DFT results

wurtzite gallium nitride, interstitial rhodium atom (Rh_i), charge 0, spin 1/2, about C1 symmetry, nucleus: Ga with 4 N at 1.91 to 2.04 Å and 1 Rh at 2.50 Å, 2.5 Å from the atom with the most spin
functional: hybrid DFT (HSE06)
remark: the isotropic part lacks core polarization
⁶⁹Ga principal hyperfine coupling constant (smallest in magnitude): -37.7 MHz
⁶⁹Ga A-tensor eigenvalue of intermediate magnitude: -49.2 MHz
gallium-69 hyperfine parameter along the principal axis of strongest coupling: -51.1 MHz